diamond cubic Si (Fd-3m), interstitial Re, in its lowest form at each charge
functional: r2SCAN meta-GGA
trap level E$_{t}$ − E$_{v}$ (0/1+): 0.50 eV
pressure coefficient of ε(+1/0) − E$_{V}$: -12 meV/GPa
pressure coefficient of E$_{C}$ − ε(+1/0): -6 meV/GPa
experiment: Si (Fd-3m): defect level below the conduction band 0.35 eV (for Re, donor, probably interstitial)

romarchite (SnO), Sb$_\text{Sn}$ defect
functional: HSE06 + a hydrogenic model with r2SCAN's band mass
remark: an unsure finite-size correction; this method missed its lab check
trap level E$_{t}$ − E$_{v}$ (0/1+): 0.33 eV
trap depth E$_{c}$ − E$_{t}$ (0/1+): 0.01 eV

HfZrO$_{4}$ (P2$_{1}$, monoclinic), Ti$_\text{Hf}$ defect, ordered alloy
functional: HSE06 hybrid DFT
remark: less sure for a partly filled d or f shell; the host's gap may be too narrow; this method missed its lab check
trap level E$_{t}$ − E$_{v}$ (1-/0): 3.72 eV
trap depth E$_{c}$ − E$_{t}$ (1-/0): 2.03 eV
trap level E$_{t}$ − E$_{v}$ (2-/1-): 5.10 eV
trap depth E$_{c}$ − E$_{t}$ (2-/1-): 0.65 eV

wurtzite CdS (P6$_{3}$mc, hexagonal), Al$_\text{Cd}$ defect
functional: DD-RSH-CAM + a hydrogenic model with r2SCAN's band mass
remark: this method missed its lab check
trap level E$_{t}$ − E$_{v}$ (0/1+): 2.78 eV
trap depth E$_{c}$ − E$_{t}$ (0/1+): 0.03 eV
experiment: CdS (P63mc): defect level below the conduction band 0.03 eV (for Al, donor, on Cd site)